Within ωB97X-D3(BJ), the gas-phase ligand exchange Co(Me-amd)2 + Al(CH3)3 → Co(Me-amd)(CH3) + Al(Me-amd)(CH3)2 (Me-amd: N,N'-dimethylacetamidinate) is found to have a ΔS_rxn at 298 K and 1 bar of 12.0 J/(mol K) and a ZPE contribution to the enthalpy of reaction of 2.9 kJ mol⁻¹. Within ωB97X-D3(BJ), the gas-phase ligand exchange TaH3Cp2 + AlCl3 → TaH3CpCl + AlCpCl2 is found to have a ΔS_rxn at 298 K and 1 bar of 47.8 J/(mol K) and a ZPE contribution to the enthalpy of reaction of -5.0 kJ mol⁻¹. W(CH3)6 + GeH4 → WH(CH3)5 + GeH3CH3 (gas-phase ligand exchange) was studied in ωB97X-D3(BJ), where its ΔS_rxn at 298 K and 1 bar equals 31.6 J/(mol K) and its ZPE contribution to the enthalpy of reaction equals 2.0 kJ mol⁻¹. Within ωB97X-D3(BJ), the gas-phase oxidative addition Mo(EtCp)2 + CH3OH → MoH(CH3O)(EtCp)2 is found to have a ΔS_rxn at 298 K and 1 bar of -214.3 J/(mol K) and a ZPE contribution to the enthalpy of reaction of 7.2 kJ mol⁻¹. the gas-phase reaction Cu(iPr-amd) + H2O → Cu(OH) + HiPr-amd (iPr-amd: N,N'-diisopropylacetamidinato) was studied in PBE0-D3(BJ) (remark: not checked against measurements), where its entropy of reaction at 298 K and 1 bar equals 28 J/(mol K). Within ωB97X-D3(BJ), TaI5 + SiH4 → Ta(SiH3)I4 + HI (silylation, gas phase) is found to have a ΔS_rxn at 298 K and 1 bar of 14.9 J/(mol K). IrCl(CO)3 + HN(CH3)2 → Ir(N(CH3)2)(CO)3 + HCl (protonolysis, gas phase) was studied in ωB97X-D3(BJ), where its ΔS_rxn at 298 K and 1 bar equals -30.0 J/(mol K) and its ZPE contribution to the enthalpy of reaction equals -11.7 kJ mol⁻¹. the gas-phase oxidative addition NiCl2 + N2H4 → Ni(NH2)2Cl2 was studied in ωB97X-D3(BJ) (ωB97X-V for some structures) (remark: spin-contaminated; a species has a lower, rearranged form; the path may end in a higher isomer of the product), where its ΔS_rxn at 298 K and 1 bar equals -164.1 J/(mol K) and its ZPE contribution to the enthalpy of reaction equals -8.0 kJ mol⁻¹. the gas-phase reaction AlF3 + HBr → AlBrF2 + HF was studied in ωB97X-D3(BJ), where its ΔS_rxn at 298 K and 1 bar equals 7.9 J/(mol K) and its ZPE contribution to the enthalpy of reaction equals 4.8 kJ mol⁻¹. Within ωB97X-D3(BJ), the gas-phase protolysis Ni(CH2CHCH2)Cp + HBr → Ni(CH2CHCH2)Br + CpH is found to have a ΔS_rxn at 298 K and 1 bar of 43.7 J/(mol K) and a ZPE contribution to the enthalpy of reaction of 9.1 kJ mol⁻¹.